First-principles data

SrLa2ZrO6 (strontium lanthanum zirconium oxide) (#146), N dopant on an O site (NO) (next to 1 Zr), 16.7% N substitution | DFT-r2SCAN | total magnetic moment per cell: 1 μB | largest on-site spin moment: 0.728 μB
intermetallic TiAu2Cu (#123) | DFT-PBEsol | V/N: 15.3 Å^3/atom
anatase HfO2 (#141) | HSE06@PBE | computed E_g^dir: 6.558 eV [measured: HfO2 (phase not stated): smallest direct gap = 5.9 eV]
Zr2Ni2GaSb (zirconium nickel gallium antimonide) (#122), (110) surface plane, 4.2 Å thick | DFT-r2SCAN | conduction band minimum below the vacuum level: 3.77 eV
intermetallic PdNi4(100) surface (#12), 3.6 Å thick | DFT (LDA) | average DOS within approximately ±0.2 eV of the Fermi level: 2.151 states/eV per atom | spin polarisation in the vicinity of the Fermi level: -77.72 % | largest on-site spin moment: 0.807 μB
Zr4GaSnN2 (zirconium gallium tin nitride) (#187) | DFT-r2SCAN | average DOS within approximately ±0.4 eV of the Fermi level: 0.394 states/eV per atom
Ti4Nb3 (I4/mmm) | MACE-MPA-0 (machine-learned potential) (remark: doubtful: it relaxed to a cell whose proportions differ from the given one's by over 8%) | V/N: 17.6 Å^3/atom
intermetallic Nb4W3Mo4, thin film exposing the (110) face, roughly 9 angstroms thick, using the ordered phase's crystallographic axes, outermost tungsten atoms replaced by chromium | DFT-PBEsol | average nearest-neighbor distance: 2.615 Å | z_max − z_min of the atomic positions: 8.024 Å | distance from a substituent to the closest unsubstituted atom of the slab: 2.485 Å
Hf2Si (hafnium silicide) (#140), Na dopant on a Si site (NaSi), 1-in-8 replacement | DFT-r2SCAN | cell parameter a: 6.577 Å | length of lattice vector c: 5.253 Å | ⟨d_NN⟩ (dopant site, 10-fold coordination): 2.854 Å | relative variation of the volume per atom: 2.208 %
intermetallic Rh2AgSn2, thin film exposing the (100) face, ≈11-Å-thick layer, indices in the ordered crystal's lattice basis | DFT-r2SCAN | vacuum work function: 4.47 eV
SrInAlGe2 (strontium indium aluminum germanide) (#156) | PET-MAD-S 1.6 (machine-learned potential) | ΔE_f: -0.42 eV atom⁻¹
hexagonal GeSb4Te7 (#164), Ir dopant on a Ge site (IrGe), 1-in-4 replacement | DFT-HSE06 | computed largest gap near E_F: 0.474 eV | computed gap between the highest occupied and lowest unoccupied levels: 0.000 eV [measured: GeSb4Te7 (amorphous): optical gap = 0.5 eV (film, optical transmission)]